First-principles data

formula & space group & theory & m* of holes parallel to the (001) plane [m_0] & c-axis hole mass m$_{h}$,c [m_0] \\
\hline
PtBa$_{5}$Se$_{4}$ & I4/mmm, No. 139 & r2SCAN+rVV10 & 0.53 & 38 \\